Simulation summary

- P1 Pd5 V1 [P4/mmm]: r²SCAN V atomic magnetic moment μ(V) 2.01 Bohr magnetons
- Rh3 Sn1 Sr2 [R-3m]: r²SCAN reflectivity for light of wavelength 450 nm 52 %, reflectivity for light of wavelength 550 nm 59 %, reflectivity for light of wavelength 633 nm 60 %, reflectivity for light of wavelength 650 nm 59 %
- NiCuSb2 [P-3m1]: r²SCAN unscreened Drude plasma frequency ħω_p 6.22 eV, minimum unscreened plasma energy over polarizations 5.18 eV, first (lowest) plasmon energy 16.44 eV, plasmonic quality factor −ε1/ε2 at 633 nm 0.78, total solar absorptance of an opaque surface 31 %, visible light transmission (VLT) through a 10 nm film 24 %
- Ca2GaSi3 [Imm2]: r²SCAN ε″ (interband, 0.5 eV) 33, ε″ (interband, 0.75 eV) 30, ε″ (interband, 1 eV) 26, ε″ (interband, 1.25 eV) 21, ε″ (interband, 1.5 eV) 17, ε″ (interband, 2 eV) 9.8
- B2 C2 Ce1 [P4/mbm]: r²SCAN CIE L* 61, a* coordinate in CIELAB color space 2, b* value 2, CIELAB chroma C* 3
- Mg3NbPt4 [P4/mmm]: r²SCAN ε″ (interband, 0.5 eV) 61, ε″ (interband, 0.75 eV) 43, ε″ (interband, 1 eV) 39, ε″ (interband, 1.25 eV) 43, ε″ (interband, 1.5 eV) 29, ε″ (interband, 2 eV) 17
- P3 Pd7 Sr2 Zn1 [I-4m2]: r²SCAN (remark: metallic, and in good metals electrons carry most of the heat) B/G ratio 2.73, longitudinal sound velocity 4.77 km s⁻¹, transverse wave speed cT 2.37 km s⁻¹, mean sound velocity vm 2.66 km s⁻¹, Debye temperature θD 305 K, minimal lattice thermal conductivity (k_min) 0.79 W m⁻¹ K⁻¹
- MgIn2Ga [P4/mmm]: r²SCAN shear modulus 12.5 GPa, Young's modulus 34.6 GPa, Poisson ratio 0.38, calculated density 6.04 g/cm³, bulk modulus (K) 48.7 GPa, universal anisotropy factor AU 0.11
- Ho2CuGe4O12 [P-1]: r2SCAN+U paramagnetic Curie temperature θp with 4f moments omitted -0.71 K
- Ag2 Ca1 Sr1 [P4/mmm]: r²SCAN strontium 4d density of states at the Fermi energy per eV per strontium atom 1.05, calcium 3d density of states at the Fermi energy per eV per calcium atom 0.82, silver 4d density of states at the Fermi energy per eV per silver atom 0.032
- Ca1 Ga2 Ni1 [Cmcm]: r²SCAN unscreened plasma frequency 4.93 eV, root-mean-square Fermi velocity 6.18 ×10⁵ m/s, resistivity–mean free path product (ρλ) 13.1 ×10⁻¹⁶ Ω m², smallest principal plasma frequency 3.89 eV, maximum plasma frequency 5.57 eV, electrical resistivity times electron mean free path (ρ·λ) for transport along the best axis 11.0 ×10⁻¹⁶ Ω m²
- LaMgIrO6 [P312]: r²SCAN optical dielectric constant (real part, 633 nm) 8.1, imaginary part of the relative permittivity at 633 nm 6.7